DFT results

Q: What does DFT (PBEsol) give for Au5 Ca1 in F-43m ((111) biaxial strain, ε = -2%)?
A: The volume per atom is 18.8 Å³ per atom.

Q: What does HSE06@PBE give for Mo2 S1 Se3 in P-6m2 (biaxially strained by +1.5% in the (0001) plane, cell otherwise fixed)?
A: The calculated min. direct gap is 1.318 eV.

Q: What does PBE+D3(BJ) give for Bi1 Br2 Cu1 I2 in P2/m (pressure: 6 GPa)?
A: The longest I bond length in the first coordination shell is 2.989 Å and the (V − V0)/V0 is -15.98 %.

Task: estimate the DFT (PBEsol) result for Ni1 Si4 Ti1 in P2/c.
Answer: shortest center-to-vertex distance in the Ti coordination polyhedron 2.569 Å and longest Ti bond length in the first coordination shell 2.678 Å

Task: estimate the DFT (PBEsol) result for MnFePt2 in Pmmm (remark: not the ground state; doubtful: it includes the strain energy of another functional's geometry).
Answer: formation energy -0.16 eV atom⁻¹

Task: estimate the AM05 result for Al4 Cu2 Ni3 Pt1 in P3m1.
Answer: density of states N(E) averaged over approximately EF ± 0.2 eV 0.513 states/eV per atom

Task: estimate the DFT (PBE) result for Li3 O4 V1 in Pmn21 (remark: doubtful).
Answer: electron band mass 7.36 m0

Task: estimate the DFT-LDA result for As1 Cl2 Ge1 K1 in P-6m2 (pressure: 1.5 GPa).
Answer: density of states N(E) averaged over approximately EF ± 0.2 eV 1.044 states/eV per atom

Q: What does HSE06@PBE give for As1 Pb1 Sb1 Si1 in R3m?
A: The calculated E_gap is 0.58 eV.

In the lab, KTaO3 (Pm-3m) shows a band gap of 3.5 eV (perovskite, approximate).
Q: What does DFT (PBEsol) give for cubic perovskite KTaO3?
A: The calculated E_gap is 2.08 eV.

Q: What does DFT-LDA give for romarchite (SnO) (remark: without LO-TO splitting)?
A: The top zone-centre optical mode is 469 1/cm.

Experimentally, unstrained SiC (α, wurtzite, P63mc) has an electron mass of 0.6 m_e.
Task: estimate the DFT (PBEsol) result for 24R-SiC in R3m (biaxially strained by -1.5% in the (0001) plane, cell otherwise fixed).
Answer: electron band mass 0.47 m0